crystal	case	functional	remark	result
bare W(110)	band of the antisymmetric W-O stretch of O bonded to Mo and three W (one mode per cell) at the reacting site after the step MoO2Cl* → MoO2* + Cl* (earlier: MoO2Cl2 dissociates at its bond to Cl), 1.1 nm² cell	PBEsol	other bonds also changed, which the equation doesn't show; the product may have lower forms	d$_{avg}$ of the bonds involved in the stretching mode 2.157 angstrom
hydroxylated m-HfO$_2$($\bar{1}$11) surface (OH coverage: 2.3 nm⁻² terminal, 2.3 nm⁻² bridging)	band of the Hf-O stretch of OH bonded to Hf and Zr (one mode per cell) at the reacting site after the step O-H* + ZrCl4 → O-ZrCl3* + HCl, lateral cell size 1.3 nm²	r2SCAN+rVV10	the product may have lower forms	d$_{avg}$ of the bonds involved in the stretching mode 2.144 angstrom; longitudinal interatomic force constant (Cartesian IFC) of the bond 6.5 eV/Å²
low-cristobalite SiO$_2$(101) (single-silanol coverage: 4.9 nm⁻²)	band of the antisymmetric C-H stretch of CH3 bonded to Si (4 modes per cell) at the reacting site after the step O-H* + SiMe3(OEt) → O-SiMe2(OEt)* + CH4, lateral cell size 1.6 nm²	rev-vdW-DF2	the product may have lower forms	d$_{avg}$ of the bonds involved in the stretching mode 1.102 angstrom
OH/NH-terminated β-Si$_3$N$_4$(0001) (6.0 OH nm⁻², 6.0 NH nm⁻²)	band of the Si-O stretch of OH bonded to Si (3 modes per cell) at the reacting site before the step O-H* + HfCl4 → O-HfCl3* + HCl, lateral cell size 1.5 nm²	rev-vdW-DF2	-	d$_{avg}$ of the bonds involved in the stretching mode 1.645 angstrom
clean Mo(110)	band of the Mo-O stretch of O bonded to C and Mo (one mode per cell) at the reacting site after the step W(CO)6 → W(CO)5* + CO*, lateral cell size 1.1 nm²	PBEsol	the product may have lower forms	d$_{avg}$ of the bonds involved in the stretching mode 2.080 angstrom
hydroxylated α-Al2O3(0001), with 15.3 bridging OH per nm²	band of the O-H stretch of hydrogen-bonded OH bonded to two Al and Ti (the lower in wavenumber of 2 such; one mode per cell) at the reacting site after the step O-SiMe3* + TiCl4 → O-TiCl3* + SiMe3Cl (earlier: SiMe3(NMe2) binds at O-H and loses NMe2 as HNMe2), 1.4 nm² cell	rev-vdW-DF2	the product may have lower forms	d$_{avg}$ of the bonds involved in the stretching mode 0.996 angstrom
clean Ir(111)	band of the antisymmetric C-H stretch of CH3 bonded to Al (2 modes per cell) at the reacting site before the step Cl* + AlMe2* → AlMe2Cl (earlier: AlMe2Cl monomer dissociates at its bond to Cl), lateral cell size 1.0 nm²	r2SCAN+rVV10	-	d$_{avg}$ of the bonds involved in the stretching mode 1.094 angstrom; longitudinal interatomic force constant (Cartesian IFC) of the bond 30.1 eV/Å²
clean amorphous InGaZnO$_4$ surface	band of the symmetric Zn-C stretch of CH3 bonded to two Zn (one mode per cell) at the reacting site after the step AlMe2* → AlMe* + Me* (earlier: AlMe3 monomer dissociates at its bond to Me), lateral cell size 1.2 nm²	PBEsol	one small patch, and a learned potential made the glass; the product may have lower forms	d$_{avg}$ of the bonds involved in the stretching mode 2.061 angstrom